Computed values

Formula & Space group & Case & Method & Remark & Result & experimental value \\
\hline
Y8Ti & - & (100) film, about 10 Å thick ({110} on the underlying cubic axes) & r²SCAN & - & electronic DOS in a window of about ±0.2 eV centered on the Fermi energy 1.600 states/eV per atom & - \\
BaAlSiF & P4/nmm & neutral Ba vacancy ($\mathrm{V_{Ba}}$), 32-atom supercell, referenced to the pure elements & rVV10 & doubtful: it includes the strain energy of another functional's geometry & ΔE$_f$ 4.65 eV & - \\
Ga2Al6N7P & P3m1 & Mg substituting for Al (site 6 of 6), 1 in 18 & r²SCAN & - & electronic DOS in a window of about ±0.4 eV centered on the Fermi energy 0.021 states/eV per atom & - \\
Ca$_2$Hf$_3$O$_8$(100) surface & C2/m & 15.7 Å thick layer & r²SCAN & doubtful: two programs disagree under PBEsol & electron affinity χ 0.38 eV & - \\
ZrCu$_2$Ga & Fm-3m & Hg incorporated on the Ga sublattice ($\mathrm{Hg_{Ga}}$), sublattice concentration 1/8 & r²SCAN & - & electronic DOS in a window of about ±0.4 eV centered on the Fermi energy 0.272 states/eV per atom & - \\
Pb$_7$GaSn & P312 & - & vdW-DF-cx & doubtful: it includes the strain energy of another functional's geometry & energy relative to the composition-weighted average of Pb$_7$Sn$_2$ and Pb$_7$Ga$_2$ in their P-31m forms -9.073 meV per atom & - \\
Ca$_3$Pd$_4$Sn$_2$ & C2/m & Si incorporated on the Sn sublattice ($\mathrm{Si_{Sn}}$), sublattice concentration 1/8 & PET-OMAD-S (machine-learned potential) & - & ΔE$_{sub}$ 0.04 eV & - \\
Ti$_2$VC$_2$ & C2/m & - & PET-OMAD-S (machine-learned potential) & - & bulk modulus 192 GPa & - \\
Ti$_3$Ir$_2$NiInAl$_2$(010) surface & Amm2 & 18.7 Å thick layer & HSE & - & electronic DOS in a window of about ±0.2 eV centered on the Fermi energy 0.347 states/eV per atom & - \\
ScZnIn(10-10) surface & P-62m & 19.7 Å thick layer & HSE & - & calculated electronic band gap 0.00 eV & - \\
ordered Si$_{0.5}$Ge$_{0.25}$Sn$_{0.25}$(100) surface & Ama2 & d$_{slab}$ = 10.0 Å, hydrogen termination & GGA-PBEsol & - & valence band maximum below the vacuum level 4.48 eV & - \\
Y$_3$SnTe$_2$ & C2/m & Zr incorporated on the Y sublattice ($\mathrm{Zr_{Y}}$) (site 2 of 2), sublattice concentration 1/15 & HSE12s & - & electronic DOS in a window of about ±0.4 eV centered on the Fermi energy 0.330 states/eV per atom & - \\
FeCr$_2$Se$_4$(110) surface & C2/m & 17.0 Å thick layer & mBEEF & - & electronic DOS in a window of about ±0.2 eV centered on the Fermi energy 0.339 states/eV per atom; spin polarization near the Fermi level 34.16 %; maximum local spin moment 3.304 μB & - \\
TiCo & Pm-3m & W incorporated on the Co sublattice ($\mathrm{W_{Co}}$), sublattice concentration 1/16 & GGA-PBEsol & - & unit-cell edge length a 2.954 Å; average distance from the dopant site to its 8 nearest neighbors 2.593 Å; relative variation of the volume per atom 1.375 % & - \\
V$_5$Co & Cmmm & neutral C interstitial ($\mathrm{C_{i}}$), 36-atom supercell & r²SCAN & - & electronic DOS in a window of about ±0.4 eV centered on the Fermi energy 0.992 states/eV per atom & - \\
beta-RbCrCl3 & C2/m & (100) surface, 18.0 Å film & HSE & not the ground state & maximum local spin moment 3.617 μB & - \\
orthorhombic calcium titanate & - & - & optB86b-vdW & - & calculated largest energy gap near the Fermi level 2.376 eV; calculated gap between the highest occupied and lowest unoccupied levels 2.376 eV & band gap 3.5 eV (approximate value) \\
NbMo$_{11}$Al$_4$ & I-42m & neutral Mo vacancy ($\mathrm{V_{Mo}}$) (site 3 of 3), 32-atom supercell & HSE12s & - & electronic DOS in a window of about ±0.4 eV centered on the Fermi energy 0.424 states/eV per atom & - \\
Sr$_3$GeSe$_4$ & Pmn2$_1$ & neutral O interstitial ($\mathrm{O_{i}}$), 32-atom supercell, referenced to the pure elements & TM & doubtful: it includes the strain energy of another functional's geometry & ΔE$_f$ -1.63 eV & - \\
MnSn$_2$SbO$_8$ & Cmmm & - & BLYP & - & electronic DOS in a window of about ±0.4 eV centered on the Fermi energy 0.141 states/eV per atom; spin polarization near the Fermi level 95.92 %; maximum local spin moment 3.562 μB & - \\
NbRu$_3$ & I4/mmm & - & SevenNet-0 (machine-learned potential) & - & formation energy per atom -0.12 eV per atom & - \\
RbO$_4$I(001) surface & I4$_1$/a & 9.7 Å thick layer & MVS & - & valence band maximum below the vacuum level 8.26 eV & - \\
PtPd$_3$P & C2/m & - & r2SCAN+SOC & - & electronic DOS in a window of about ±0.4 eV centered on the Fermi energy 0.448 states/eV per atom & - \\
TiNbNi2Zn2 & P-3m1 & (10-10) surface, 14.7 Å film & r²SCAN & - & calculated electronic band gap 0.00 eV & - \\
NbWMo$_{14}$ & P4/mmm & neutral H interstitial ($\mathrm{H_{i}}$), 32-atom supercell & r2SCAN+SOC & - & electronic DOS in a window of about ±0.4 eV centered on the Fermi energy 0.550 states/eV per atom & - \\
MoMnAs & - & slab cut parallel to the (110) plane, thickness t ≈ 8 Å (ordered-cell indices), Cr substitution at the outermost Mn sites & GGA-PBEsol & - & electronic DOS in a window of about ±0.2 eV centered on the Fermi energy 0.668 states/eV per atom; spin polarization near the Fermi level -3.69 %; maximum local spin moment 1.572 μB & - \\
MoO$_3$ (molybdenum trioxide) & Pnna & N incorporated on the O sublattice ($\mathrm{N_{O}}$) (next to 2 Mo), sublattice concentration 1/24 & GGA-PBEsol & - & ΔE$_{sub}$ 4.75 eV & - \\
InAlAsSb & P3m1 & neutral In on the Al site ($\mathrm{In_{Al}}$), 36-atom supercell, referenced to the pure elements & GGA-PBEsol & - & ΔE$_f$ 0.30 eV & - \\
SnSb$_2$Te$_4$ & R-3m & Sc incorporated on the Sb sublattice ($\mathrm{Sc_{Sb}}$), sublattice concentration 1/8 & revPBE0 & - & calculated largest energy gap near the Fermi level 1.391 eV; calculated gap between the highest occupied and lowest unoccupied levels 1.391 eV & - \\
Al$_3$GaBi$_4$S$_8$ & P-1 & - & MACE-MPA-0 (machine-learned potential) & - & speed of sound (shear waves, polycrystal) 2.110 km/s; Debye temperature Θ$_D$ from the average sound velocity 249.6 K & - \\
perovskite InCrO$_3$ & - & - & vdW-DF2 & not the ground state; doubtful: it includes the strain energy of another functional's geometry & formation energy per atom -1.92 eV per atom & - \\
PoSe$_3$ & Im-3m & - & HSE & doubtful: it includes the strain energy of another functional's geometry & formation energy per atom 0.28 eV per atom & - \\